Relaxed structures from a DFT study of Ti substituting for Ni at the coincidence interface of NiAl(110) with N-terminated wurtzite AlN(000-1)

They can include metastable forms and reference structures, such as a clean host or a free molecule. Learned potentials proposed many of the starting structures, and made any amorphous part.

A periodic cell (Al98N44Ni53Ti), relaxed in r2SCAN with the first 38 atoms held:
196
Lattice="0 8.0993 0 -11.4542 0 0 0.2327 -0.3445 24.4566" pbc="T T T"
N -10.831 3.317 20.547
N -6.683 7.758 20.545
N -9.78 0.406 20.621
N -1.451 1.138 20.65
N -4.585 1.871 20.622
N -7.696 2.583 20.568
N -2.509 4.079 20.589
N -5.62 4.825 20.615
N -8.712 5.543 20.612
N -0.382 6.274 20.596
N -3.549 7.023 20.559
Al -2.155 5.847 21.09
Al -3.206 0.655 21.216
Al -6.334 1.389 21.159
Al -9.443 2.183 21.192
Al -1.115 2.923 21.241
Al -10.458 5.036 21.162
Al -5.301 6.611 21.161
Al -0.059 -0.08 21.291
Al -4.247 3.633 21.283
Al -7.349 4.309 21.256
Al -8.4 7.311 21.261
Ni -6.362 7.704 23.45
Ni -9.267 3.592 23.529
Ni -3.523 7.71 23.565
Al -10.706 1.596 23.739
Al -7.821 1.606 23.709
Al -4.938 1.633 23.685
Al -2.098 1.623 23.724
Ni -6.432 3.643 23.675
Ni -0.684 3.629 23.657
Ni -3.584 3.658 23.727
Al -7.819 5.661 23.746
Ni -9.199 7.661 23.707
Ni -0.631 7.693 23.741
Al -10.674 5.668 23.791
Al -4.978 5.652 23.759
Al -2.094 5.662 23.805
Al -10.907 3.974 1.218
Al -8.071 3.974 1.222
Al -2.333 3.988 1.25
Al -8.016 8.031 1.219
Al -5.207 8.044 1.178
Al -2.359 8.038 1.231
Ni -9.475 1.929 1.266
Ni -6.615 1.978 1.258
Ni -3.779 1.98 1.289
Ni -0.911 1.951 1.293
Al -5.209 3.988 1.259
Ni -9.457 6.004 1.324
Ni -6.631 5.995 1.327
Ni -3.794 6.018 1.292
Ni -0.886 6.011 1.298
Al -10.905 8.027 1.265
Ni -6.604 8.041 3.249
Al -10.932 1.956 3.269
Al -8.044 1.959 3.26
Al -5.184 1.963 3.273
Al -2.344 1.962 3.28
Ni -9.492 3.98 3.251
Ni -6.616 3.99 3.292
Ni -3.764 3.988 3.298
Ni -0.905 3.979 3.263
Al -10.925 6.009 3.308
Al -8.049 6.011 3.318
Al -5.188 6.015 3.31
Al -2.34 6.011 3.295
Ni -9.476 8.033 3.28
Ni -3.774 8.04 3.253
Ni -0.919 8.032 3.276
Ni -9.501 1.961 5.221
Ni -6.587 1.965 5.245
Al -10.937 -0.061 5.292
Al -8.036 -0.067 5.281
Al -5.177 -0.066 5.304
Al -2.346 -0.059 5.314
Ni -3.749 1.969 5.308
Ni -0.937 1.967 5.279
Al -10.939 3.996 5.297
Al -8.058 3.993 5.274
Al -5.175 3.989 5.318
Al -2.339 3.995 5.32
Ni -9.5 6.025 5.33
Ni -6.597 5.992 5.336
Ni -3.75 6.012 5.335
Ni -0.93 6.029 5.322
Al -10.948 1.955 7.248
Al -8.047 1.972 7.18
Ni -9.488 -0.058 7.284
Ni -6.592 -0.08 7.313
Ni -0.914 -0.035 7.324
Al -5.187 1.971 7.315
Ni -9.479 3.999 7.282
Ni -6.625 3.997 7.305
Ni -0.932 3.994 7.35
Al -10.932 6.024 7.344
Al -8.063 6.02 7.329
Ni -3.75 -0.044 7.372
Al -2.339 1.97 7.394
Ni -3.772 3.991 7.386
Al -5.179 6.02 7.379
Al -2.324 6.014 7.402
Ni -9.443 1.959 9.111
Ni -6.721 2.027 9.19
Al -10.819 -0.074 9.342
Al -8.042 0.039 9.263
Ti -10.919 3.913 9.312
Al -2.27 -0.079 9.37
Al -5.247 -0.037 9.376
Ni -0.81 1.853 9.429
Al -2.384 3.932 9.415
Al -8.111 3.988 9.366
Al -5.295 4.034 9.367
Ni -9.472 6.027 9.43
Ni -6.698 6.104 9.398
Ni -3.901 1.95 9.452
Ni -3.751 6.032 9.478
Ni -0.818 5.985 9.492
Ni -3.667 -0.051 11.217
Ni -0.877 3.661 11.242
Ni -0.646 -0.106 11.293
Al -5.731 1.954 11.291
Al -10.304 2.109 11.274
Ni -3.975 3.839 11.318
Ni -6.801 4.359 11.298
Al -8.079 6.464 11.315
Al -10.766 5.524 11.409
Al -2.26 5.892 11.423
Al -5.19 6.124 11.364
Al -2.424 1.918 11.485
N -9.534 2.139 13.024
N -8.356 7.243 13.042
N -3.155 0.759 13.112
N -6.258 1.453 13.063
N -0.092 -0.047 13.194
N -1.182 2.902 13.199
N -7.371 4.374 13.194
N -5.271 6.573 13.213
N -4.223 3.656 13.283
N -10.503 5.194 13.251
N -2.164 5.876 13.309
Al -9.781 0.359 13.636
Al -7.735 2.608 13.593
Al -10.872 3.387 13.705
Al -6.636 7.793 13.663
Al -1.399 1.132 13.809
Al -4.547 1.91 13.785
Al -2.506 4.111 13.801
Al -5.627 4.796 13.779
Al -8.727 5.532 13.797
Al -0.436 6.349 13.841
Al -3.53 7.087 13.754
N -7.711 2.586 15.548
N -9.768 0.376 15.565
N -10.82 3.34 15.613
N -6.668 7.771 15.58
N -1.447 1.133 15.678
N -4.571 1.862 15.661
N -2.488 4.086 15.699
N -5.62 4.811 15.67
N -8.732 5.545 15.663
N -0.409 6.295 15.714
N -3.54 7.053 15.659
Al -0.05 -0.044 16.24
Al -6.334 1.421 16.187
Al -9.439 2.135 16.168
Al -1.111 2.898 16.234
Al -4.241 3.632 16.236
Al -7.363 4.336 16.202
Al -10.479 5.094 16.231
Al -2.165 5.849 16.246
Al -5.295 6.58 16.199
Al -8.401 7.312 16.202
Al -3.194 0.694 16.26
N -0.067 -0.019 18.134
N -3.198 0.721 18.146
N -6.328 1.442 18.089
N -9.445 2.162 18.075
N -1.119 2.911 18.122
N -4.253 3.651 18.129
N -7.368 4.371 18.105
N -10.477 5.115 18.124
N -2.162 5.868 18.143
N -5.299 6.598 18.1
N -8.418 7.331 18.097
Al -9.78 0.421 18.718
Al -1.448 1.162 18.739
Al -4.588 1.901 18.711
Al -7.708 2.619 18.673
Al -10.824 3.349 18.668
Al -2.506 4.094 18.695
Al -5.628 4.837 18.703
Al -8.727 5.57 18.701
Al -0.397 6.314 18.692
Al -3.554 7.055 18.673
Al -6.677 7.784 18.661

A periodic cell (Al98N44Ni53Ti), relaxed in r2SCAN with the first 38 atoms held:
196
Lattice="0 8.0993 0 -11.4542 0 0 0.2327 -0.3445 24.4566" pbc="T T T"
N -10.831 3.317 20.547
N -6.683 7.758 20.545
N -9.78 0.406 20.621
N -1.451 1.138 20.65
N -4.585 1.871 20.622
N -7.696 2.583 20.568
N -2.509 4.079 20.589
N -5.62 4.825 20.615
N -8.712 5.543 20.612
N -0.382 6.274 20.596
N -3.549 7.023 20.559
Al -2.155 5.847 21.09
Al -3.206 0.655 21.216
Al -6.334 1.389 21.159
Al -9.443 2.183 21.192
Al -1.115 2.923 21.241
Al -10.458 5.036 21.162
Al -5.301 6.611 21.161
Al -0.059 -0.08 21.291
Al -4.247 3.633 21.283
Al -7.349 4.309 21.256
Al -8.4 7.311 21.261
Ni -6.362 7.704 23.45
Ni -9.267 3.592 23.529
Ni -3.523 7.71 23.565
Al -10.706 1.596 23.739
Al -7.821 1.606 23.709
Al -4.938 1.633 23.685
Al -2.098 1.623 23.724
Ni -6.432 3.643 23.675
Ni -0.684 3.629 23.657
Ni -3.584 3.658 23.727
Al -7.819 5.661 23.746
Ni -9.199 7.661 23.707
Ni -0.631 7.693 23.741
Al -10.674 5.668 23.791
Al -4.978 5.652 23.759
Al -2.094 5.662 23.805
Al -10.919 3.971 1.219
Al -8.081 3.972 1.221
Al -8.029 8.027 1.214
Al -5.215 8.04 1.168
Al -2.364 8.034 1.226
Ni -9.485 1.928 1.256
Ni -0.921 1.947 1.285
Ni -6.625 1.976 1.256
Ni -3.784 1.976 1.287
Al -5.215 3.985 1.262
Al -2.342 3.985 1.252
Ni -9.467 6.002 1.32
Ni -6.639 5.989 1.328
Ni -3.798 6.013 1.297
Ni -0.897 6.008 1.296
Al -10.914 8.024 1.264
Ni -9.514 3.974 3.246
Ni -6.619 8.031 3.224
Ni -3.786 8.026 3.23
Al -10.951 1.951 3.263
Al -8.07 1.952 3.252
Al -5.194 1.956 3.259
Al -2.354 1.953 3.283
Ni -6.636 3.984 3.299
Ni -3.77 3.98 3.32
Ni -0.925 3.969 3.262
Al -10.946 5.997 3.308
Al -8.073 6 3.316
Al -5.203 6.001 3.311
Al -2.344 6 3.309
Ni -9.499 8.025 3.276
Ni -0.937 8.024 3.271
Ni -9.535 1.942 5.224
Ni -6.608 1.963 5.207
Al -8.048 8.013 5.25
Al -10.964 -0.072 5.275
Al -2.371 -0.074 5.305
Ni -0.955 1.948 5.292
Ni -3.779 1.963 5.29
Al -10.966 3.981 5.288
Al -8.1 3.981 5.275
Al -5.198 3.98 5.342
Ni -9.547 6.009 5.339
Ni -6.63 5.963 5.328
Ni -3.77 5.992 5.33
Al -5.214 8.018 5.269
Al -2.349 3.982 5.353
Ni -0.932 6.019 5.367
Al -8.049 1.947 7.134
Ni -9.498 -0.075 7.215
Ni -3.843 -0.056 7.292
Ni -0.912 -0.058 7.31
Al -10.975 1.985 7.27
Al -5.257 1.965 7.286
Ni -9.52 3.963 7.27
Ni -6.706 4.002 7.328
Al -8.116 6.002 7.323
Ni -6.628 7.979 7.286
Al -2.386 1.956 7.361
Ni -0.929 3.957 7.374
Al -10.957 5.941 7.419
Al -5.215 5.994 7.371
Al -2.339 5.983 7.399
Ni -3.79 3.981 7.457
Ni -9.407 1.947 9.036
Al -2.4 -0.061 9.192
Al -10.767 -0.016 9.222
Al -8.071 0.035 9.228
Ni -6.803 2.06 9.198
Al -5.3 -0.07 9.36
Ni -0.828 1.799 9.366
Ni -4.05 1.971 9.388
Ni -10.898 3.875 9.386
Al -2.27 3.872 9.433
Al -8.292 4.016 9.404
Al -5.381 4.046 9.368
Ni -3.747 5.933 9.449
Ni -6.787 6.085 9.385
Ni -9.531 6.095 9.458
Ni -0.789 6.104 9.592
Ni -3.596 7.897 11.12
Al -10.112 2.275 11.19
Ti -0.79 -0.057 11.348
Al -5.792 1.956 11.276
Ni -4.043 3.86 11.3
Ni -6.875 4.362 11.29
Al -10.777 5.173 11.312
Al -5.245 6.126 11.341
Al -8.132 6.495 11.31
Al -2.766 1.896 11.388
Ni -0.876 3.186 11.375
Al -2.335 5.673 11.4
N -9.471 2.158 13.014
N -8.346 7.257 13.044
N -3.131 0.767 13.092
N -6.238 1.455 13.067
N -0.088 -0.034 13.183
N -7.342 4.377 13.214
N -10.466 5.166 13.193
N -5.254 6.577 13.203
N -1.102 2.963 13.336
N -4.189 3.669 13.297
N -2.127 5.884 13.27
Al -9.742 0.386 13.622
Al -7.693 2.615 13.614
Al -10.804 3.382 13.743
Al -3.513 7.088 13.732
Al -6.617 7.794 13.661
Al -1.409 1.211 13.831
Al -4.537 1.922 13.783
Al -2.475 4.123 13.826
Al -5.601 4.805 13.776
Al -8.703 5.535 13.782
Al -0.389 6.31 13.82
N -9.752 0.388 15.552
N -7.684 2.588 15.562
N -10.774 3.346 15.646
N -3.516 7.058 15.64
N -6.648 7.776 15.579
N -1.43 1.135 15.688
N -4.549 1.867 15.658
N -2.472 4.1 15.717
N -5.601 4.817 15.67
N -8.718 5.554 15.652
N -0.38 6.294 15.69
Al -0.03 -0.042 16.234
Al -6.312 1.422 16.193
Al -9.409 2.136 16.186
Al -1.084 2.909 16.233
Al -4.225 3.639 16.241
Al -7.345 4.345 16.2
Al -10.451 5.099 16.245
Al -2.144 5.861 16.248
Al -5.274 6.585 16.195
Al -8.384 7.318 16.195
Al -3.179 0.696 16.262
N -0.055 -0.019 18.127
N -3.188 0.723 18.145
N -6.314 1.444 18.091
N -9.431 2.16 18.085
N -1.107 2.914 18.122
N -4.243 3.653 18.131
N -7.358 4.376 18.103
N -10.466 5.121 18.131
N -2.148 5.876 18.141
N -5.285 6.602 18.095
N -8.407 7.334 18.091
Al -9.769 0.42 18.721
Al -1.437 1.165 18.738
Al -4.578 1.903 18.715
Al -7.695 2.623 18.676
Al -10.813 3.351 18.67
Al -2.495 4.098 18.694
Al -5.619 4.84 18.704
Al -8.716 5.575 18.705
Al -0.386 6.318 18.699
Al -3.544 7.059 18.676
Al -6.666 7.786 18.661

A periodic cell (Al98N44Ni53Ti), relaxed in r2SCAN with the first 38 atoms held:
196
Lattice="0 8.0993 0 -11.4542 0 0 0.2327 -0.3445 24.4566" pbc="T T T"
N -10.831 3.317 20.547
N -6.683 7.758 20.545
N -9.78 0.406 20.621
N -1.451 1.138 20.65
N -4.585 1.871 20.622
N -7.696 2.583 20.568
N -2.509 4.079 20.589
N -5.62 4.825 20.615
N -8.712 5.543 20.612
N -0.382 6.274 20.596
N -3.549 7.023 20.559
Al -2.155 5.847 21.09
Al -3.206 0.655 21.216
Al -6.334 1.389 21.159
Al -9.443 2.183 21.192
Al -1.115 2.923 21.241
Al -10.458 5.036 21.162
Al -5.301 6.611 21.161
Al -0.059 -0.08 21.291
Al -4.247 3.633 21.283
Al -7.349 4.309 21.256
Al -8.4 7.311 21.261
Ni -6.362 7.704 23.45
Ni -9.267 3.592 23.529
Ni -3.523 7.71 23.565
Al -10.706 1.596 23.739
Al -7.821 1.606 23.709
Al -4.938 1.633 23.685
Al -2.098 1.623 23.724
Ni -6.432 3.643 23.675
Ni -0.684 3.629 23.657
Ni -3.584 3.658 23.727
Al -7.819 5.661 23.746
Ni -9.199 7.661 23.707
Ni -0.631 7.693 23.741
Al -10.674 5.668 23.791
Al -4.978 5.652 23.759
Al -2.094 5.662 23.805
Al -10.908 3.969 1.221
Al -8.071 3.968 1.221
Al -8.016 8.023 1.217
Al -5.202 8.036 1.178
Al -2.353 8.032 1.231
Ni -9.473 1.923 1.257
Ni -0.908 1.947 1.28
Ni -6.614 1.971 1.259
Ni -3.777 1.975 1.287
Al -5.205 3.982 1.263
Al -2.329 3.983 1.253
Ni -9.458 5.999 1.325
Ni -6.628 5.986 1.329
Ni -3.786 6.011 1.299
Ni -0.887 6.005 1.301
Al -10.905 8.02 1.265
Ni -9.492 3.965 3.247
Ni -6.603 8.016 3.238
Al -10.927 1.942 3.262
Al -8.045 1.94 3.257
Al -5.18 1.944 3.268
Al -2.335 1.944 3.275
Ni -6.62 3.975 3.295
Ni -3.748 3.97 3.309
Ni -0.901 3.961 3.269
Al -10.927 5.987 3.317
Al -8.055 5.991 3.322
Al -5.179 5.994 3.312
Al -2.321 5.992 3.315
Ni -9.48 8.014 3.277
Ni -3.759 8.021 3.25
Ni -0.913 8.017 3.274
Ni -9.494 1.924 5.219
Ni -6.588 1.929 5.231
Ni -3.743 1.938 5.295
Ni -0.924 1.932 5.266
Al -10.933 3.965 5.303
Al -8.07 3.962 5.283
Al -5.18 3.958 5.316
Al -2.312 3.965 5.347
Ni -9.516 5.992 5.35
Ni -6.599 5.96 5.326
Ni -3.738 5.97 5.337
Al -10.933 8.003 5.287
Al -8.038 7.998 5.277
Al -5.168 8.001 5.288
Al -2.328 8.001 5.318
Ni -0.897 5.988 5.396
Al -8.033 1.927 7.174
Al -10.903 1.952 7.207
Ni -3.746 -0.092 7.345
Al -5.188 1.94 7.299
Al -2.359 1.929 7.343
Ni -9.471 3.955 7.3
Ni -6.645 3.963 7.31
Al -8.046 5.984 7.309
Ni -9.512 7.98 7.284
Ni -6.577 7.986 7.285
Ni -0.863 -0.073 7.362
Ni -0.925 3.922 7.43
Ni -3.788 3.965 7.369
Al -10.911 5.912 7.433
Al -5.182 5.989 7.359
Al -2.314 5.977 7.408
Ni -9.438 1.855 9.086
Al -8.004 0.02 9.229
Ni -6.706 2.028 9.195
Al -2.275 7.933 9.349
Al -5.248 -0.029 9.354
Ni -3.854 1.971 9.432
Ni -10.755 3.895 9.431
Al -8.202 3.93 9.389
Al -5.324 4.022 9.359
Al -2.462 4.04 9.426
Ni -9.342 6.061 9.396
Ni -6.68 6.075 9.38
Al -10.751 7.903 9.415
Ni -0.786 5.888 9.523
Ni -3.823 6.031 9.474
Ti -0.745 1.995 9.553
Ni -3.689 -0.035 11.172
Ni -0.722 0.085 11.24
Al -10.102 2.248 11.241
Al -5.739 1.916 11.296
Ni -0.938 3.601 11.295
Ni -4.048 3.882 11.33
Ni -6.827 4.369 11.284
Al -10.683 5.394 11.277
Al -8.068 6.497 11.314
Al -2.274 5.975 11.402
Al -5.214 6.181 11.381
Al -2.592 1.953 11.612
N -9.511 2.172 13.027
N -8.365 7.26 13.04
N -3.186 0.788 13.147
N -6.27 1.463 13.082
N -0.106 -0.035 13.176
N -1.2 2.928 13.21
N -7.369 4.384 13.196
N -10.507 5.171 13.164
N -5.286 6.584 13.236
N -4.228 3.663 13.295
N -2.172 5.896 13.282
Al -9.796 0.376 13.612
Al -7.724 2.625 13.616
Al -10.879 3.388 13.707
Al -6.65 7.803 13.68
Al -1.399 1.137 13.808
Al -4.577 1.925 13.82
Al -2.519 4.143 13.812
Al -5.634 4.81 13.782
Al -8.739 5.537 13.771
Al -0.426 6.352 13.787
Al -3.544 7.106 13.751
N -9.773 0.391 15.549
N -7.714 2.597 15.561
N -10.824 3.349 15.607
N -8.746 5.553 15.643
N -6.675 7.781 15.592
N -1.45 1.143 15.676
N -4.581 1.875 15.684
N -2.495 4.1 15.703
N -5.626 4.819 15.674
N -0.405 6.295 15.677
N -3.54 7.062 15.656
Al -0.052 -0.042 16.222
Al -6.343 1.429 16.204
Al -9.444 2.142 16.168
Al -1.116 2.907 16.233
Al -4.247 3.645 16.248
Al -7.371 4.35 16.202
Al -10.485 5.102 16.228
Al -2.16 5.863 16.24
Al -5.297 6.589 16.2
Al -8.412 7.32 16.194
Al -3.197 0.703 16.261
N -0.069 -0.018 18.122
N -3.199 0.726 18.146
N -6.333 1.447 18.099
N -9.45 2.166 18.074
N -1.122 2.915 18.12
N -4.255 3.658 18.135
N -7.373 4.38 18.104
N -10.481 5.119 18.12
N -2.159 5.875 18.138
N -5.3 6.604 18.1
N -8.423 7.335 18.092
Al -9.784 0.424 18.716
Al -1.448 1.165 18.737
Al -4.59 1.905 18.713
Al -7.713 2.626 18.675
Al -10.827 3.353 18.669
Al -2.506 4.101 18.696
Al -5.632 4.843 18.705
Al -8.732 5.576 18.703
Al -0.398 6.319 18.694
Al -3.554 7.06 18.673
Al -6.681 7.787 18.661

A periodic cell (Al98N44Ni53Ti), relaxed in r2SCAN with the first 38 atoms held:
196
Lattice="0 8.0993 0 -11.4542 0 0 0.2327 -0.3445 24.4566" pbc="T T T"
N -10.831 3.317 20.547
N -6.683 7.758 20.545
N -9.78 0.406 20.621
N -1.451 1.138 20.65
N -4.585 1.871 20.622
N -7.696 2.583 20.568
N -2.509 4.079 20.589
N -5.62 4.825 20.615
N -8.712 5.543 20.612
N -0.382 6.274 20.596
N -3.549 7.023 20.559
Al -2.155 5.847 21.09
Al -3.206 0.655 21.216
Al -6.334 1.389 21.159
Al -9.443 2.183 21.192
Al -1.115 2.923 21.241
Al -10.458 5.036 21.162
Al -5.301 6.611 21.161
Al -0.059 -0.08 21.291
Al -4.247 3.633 21.283
Al -7.349 4.309 21.256
Al -8.4 7.311 21.261
Ni -6.362 7.704 23.45
Ni -9.267 3.592 23.529
Ni -3.523 7.71 23.565
Al -10.706 1.596 23.739
Al -7.821 1.606 23.709
Al -4.938 1.633 23.685
Al -2.098 1.623 23.724
Ni -6.432 3.643 23.675
Ni -0.684 3.629 23.657
Ni -3.584 3.658 23.727
Al -7.819 5.661 23.746
Ni -9.199 7.661 23.707
Ni -0.631 7.693 23.741
Al -10.674 5.668 23.791
Al -4.978 5.652 23.759
Al -2.094 5.662 23.805
Al -10.912 3.983 1.225
Al -8.075 3.983 1.227
Al -8.021 8.042 1.224
Al -2.358 8.049 1.232
Al -5.206 8.053 1.181
Ni -9.479 1.941 1.268
Ni -6.618 1.989 1.269
Ni -3.774 1.99 1.3
Ni -0.913 1.962 1.296
Al -5.207 3.997 1.266
Al -2.331 3.997 1.258
Ni -9.462 6.016 1.322
Ni -6.632 6.002 1.328
Ni -3.789 6.025 1.294
Ni -0.89 6.022 1.299
Al -10.907 8.039 1.268
Ni -6.606 -0.04 3.248
Ni -9.493 -0.043 3.291
Ni -3.763 -0.042 3.256
Ni -0.922 -0.045 3.277
Al -10.943 1.982 3.283
Al -8.059 1.979 3.273
Al -5.176 1.983 3.279
Al -2.335 1.984 3.304
Ni -9.506 4.003 3.259
Ni -6.622 4.01 3.302
Ni -3.747 4.008 3.317
Ni -0.91 4.009 3.285
Al -10.932 6.028 3.311
Al -8.061 6.033 3.317
Al -5.183 6.034 3.309
Al -2.331 6.031 3.308
Ni -6.583 1.993 5.235
Al -10.948 -0.033 5.302
Al -8.048 -0.038 5.276
Al -5.168 -0.034 5.301
Al -2.348 -0.032 5.33
Ni -9.537 1.98 5.253
Ni -3.738 2.009 5.329
Ni -0.936 1.984 5.332
Al -10.957 4.019 5.33
Al -8.074 4.021 5.276
Al -5.182 4.021 5.325
Ni -9.531 6.047 5.335
Ni -6.605 6.026 5.312
Ni -3.737 6.03 5.329
Al -2.308 4.022 5.385
Ni -0.913 6.054 5.353
Al -8.033 2.008 7.152
Ni -9.517 -0.013 7.284
Ni -6.601 -0.03 7.287
Ni -0.898 -0.031 7.344
Al -10.986 2.041 7.331
Al -5.215 2.024 7.313
Ni -9.48 4.016 7.269
Ni -6.664 4.059 7.319
Al -8.064 6.074 7.289
Al -5.188 6.07 7.34
Ni -3.751 0.023 7.387
Al -2.326 2.023 7.435
Ni -3.79 4.032 7.389
Al -10.909 6.014 7.419
Al -2.332 6.057 7.403
Ni -0.878 4.044 7.51
Ni -9.409 2.043 9.05
Al -8.047 0.143 9.245
Ni -6.774 2.15 9.216
Al -10.836 0.043 9.336
Al -5.299 0.035 9.351
Al -2.239 0.027 9.373
Ni -3.954 2.003 9.426
Al -2.444 4.028 9.408
Al -8.225 4.099 9.387
Al -5.304 4.091 9.364
Ni -6.689 6.146 9.353
Ni -3.831 6.137 9.416
Ni -9.364 6.23 9.356
Ni -10.744 4.063 9.522
Ni -0.857 6.036 9.477
Ni -0.747 2.076 9.677
Ni -3.755 -0.024 11.182
Al -10.036 2.205 11.192
Al -10.662 5.943 11.229
Ni -0.64 -0.053 11.287
Al -5.748 1.967 11.289
Ni -3.977 3.825 11.336
Ni -6.807 4.35 11.265
Al -5.217 6.131 11.349
Al -2.353 6.1 11.335
Al -8.006 6.526 11.28
Al -2.523 1.876 11.416
Ti -0.772 3.864 11.469
N -9.479 2.131 13.02
N -10.576 5.123 13.044
N -8.362 7.233 13.033
N -3.158 0.766 13.11
N -6.255 1.441 13.071
N -0.083 -0.06 13.204
N -1.142 2.923 13.227
N -7.372 4.358 13.181
N -2.158 5.836 13.222
N -5.278 6.566 13.212
N -4.238 3.652 13.308
Al -9.773 0.355 13.626
Al -7.697 2.598 13.61
Al -10.793 3.337 13.749
Al -8.753 5.501 13.715
Al -3.532 7.078 13.721
Al -6.638 7.783 13.669
Al -1.4 1.125 13.783
Al -4.553 1.901 13.789
Al -2.542 4.108 13.822
Al -5.639 4.795 13.772
Al -0.441 6.322 13.783
N -9.764 0.374 15.554
N -7.703 2.578 15.556
N -10.802 3.331 15.62
N -8.761 5.533 15.6
N -3.526 7.037 15.63
N -6.668 7.761 15.581
N -1.444 1.126 15.66
N -4.57 1.851 15.665
N -2.487 4.08 15.699
N -5.627 4.807 15.666
N -0.403 6.271 15.665
Al -0.049 -0.059 16.213
Al -3.189 0.683 16.249
Al -6.331 1.41 16.194
Al -9.422 2.118 16.184
Al -1.11 2.885 16.23
Al -4.249 3.624 16.236
Al -7.373 4.337 16.187
Al -10.48 5.09 16.235
Al -2.157 5.843 16.243
Al -5.288 6.572 16.191
Al -8.405 7.296 16.181
N -0.066 -0.03 18.114
N -3.195 0.714 18.136
N -6.328 1.437 18.091
N -9.444 2.155 18.079
N -1.117 2.905 18.115
N -4.253 3.647 18.126
N -7.374 4.373 18.093
N -10.477 5.111 18.119
N -2.157 5.864 18.134
N -5.293 6.596 18.091
N -8.419 7.319 18.081
Al -9.78 0.411 18.716
Al -1.445 1.155 18.737
Al -4.586 1.895 18.712
Al -7.706 2.619 18.675
Al -10.824 3.344 18.672
Al -2.505 4.09 18.696
Al -5.63 4.835 18.702
Al -8.727 5.567 18.707
Al -0.396 6.311 18.697
Al -3.551 7.052 18.675
Al -6.677 7.778 18.659
